DFT results

formula; symmetry; system; theory; remark; result
ZnTiN2; P3m1; -; r²SCAN; -; "zinc 3d occupation number per atom 9.9; DOS-weighted average of E − E_VBM over occupied Zn 3d states -6.52 eV; titanium 3d occupation number per atom 2.2; DOS-weighted average of E − E_VBM over occupied Ti 3d states -3.65 eV; nitrogen 2p occupation number per atom 4.4; DOS-weighted average of E − E_VBM over occupied N 2p states -3.35 eV"
monoclinic BiLa2S6Tl3; #12; -; r²SCAN+rVV10; -; stiffness matrix element C46 12.3 GPa
Zr2V4Zn3C3; C2/c; -; r²SCAN; -; "orbital-resolved DOS at EF for Zr 4d (eV⁻¹ per Zr atom) 0.57; orbital-resolved DOS at EF for V 3d (eV⁻¹ per V atom) 0.86; orbital-resolved DOS at EF for Zn 3d (eV⁻¹ per Zn atom) 0.015; orbital-resolved DOS at EF for C 2p (eV⁻¹ per C atom) 0.060"
trigonal Ge2LaLiZn2; #164; -; r²SCAN; -; highest NQR transition frequency for Ge 1.14 MHz
trigonal Cl6CsRbTh; #163; -; r²SCAN+rVV10; -; "mean Bader basin volume V_Bader of Cs 38.9 Å³; mean Bader basin volume V_Bader of Rb 29.0 Å³; mean Bader basin volume V_Bader of Th 20.1 Å³; mean Bader basin volume V_Bader of Cl 37.3 Å³"
TlIn4Br5; Immm; -; r²SCAN+rVV10 shifted to the HSE06 gap; -; "n∞ 2.42; ion-clamped dielectric constant 5.88; 589 nm refractive index 2.71; Δn(λ → ∞) 0.004; birefringence value (Δn) at λ = 589 nm 0.002; direct absorption edge (α = 1 μm⁻¹) 1.75 eV"
tetragonal CaCoGe2Mn; #119; -; r²SCAN; metallic, and in good metals electrons carry most of the heat; "electronic contribution to the thermal conductivity (WF law, PBEsol, 300 K) 27 W/mK; bulk-to-shear modulus ratio 1.38; vl 5.08 km/s; shear sound velocity 3.09 km/s; mean acoustic wave velocity 3.41 km/s; Debye temperature 392 K; minimum lattice contribution to the thermal conductivity 0.94 W/mK"
monoclinic BiCu2O6Ru; #15; Ru-99 Moessbauer spectrometry; r²SCAN; -; "Ru isomer shift δ (vs. Ru metal) 0.04 mm/s; electric quadrupole interaction parameter eQV_zz for ruthenium 0.24 mm/s; principal component of the electric field gradient at the ruthenium site 3.08 ×10²¹ V/m²; ruthenium electric field gradient (EFG) asymmetry parameter 0.15"